| crystal | space group | case | functional | net magnetic moment μ [Bohr magnetons per atom] |
|---|---|---|---|---|
| NbCoNiAl | F-43m | ε = +2% along [111], all other strain components zero | HSE06 | 0.6 |
| AlCoIrNi | Pmmm | - | r2SCAN | 0.6 |
| SnFe3Ge2 | P6/mmm | - | LDA (VWN) | 0.6 |
| TiIrCoAl | F-43m | at a pressure of 16 GPa | HSE06 | 0.2 |